We ran DFT-PBEsol on BaCoO8Sr3Ti (Amm2, No. 38) and found that its mean distance from Ba to its 9 nearest neighbours is 2.691 Å.
When Ba2CoO8Sr2Ti (Amm2, No. 38) is calculated with DFT-PBEsol, the mean distance from Ba to its 9 nearest neighbours is 2.706 Å.
We ran DFT-r2SCAN on Ba7CaPb16 (Pm, No. 6) and found that its mean distance from Ba to its 9 nearest neighbours is 3.743 Å and its mean distance from Ca to its 9 nearest neighbours is 3.559 Å.
We ran DFT-HSE06 on Ba2O7SrTi2 (Cmmm, No. 65) and found that its mean distance from Ba to its 9 nearest neighbours is 2.787 Å.